DFT results

crystal  symmetry  case  theory  ΔE_sub [eV]
AlCuY  No. 157  Pb dopant on an Al site, 1 in 9  r2SCAN  0.3
Ir2USi2  No. 139  Hf dopant on a U site, 1 in 6  PBEsol  -0.6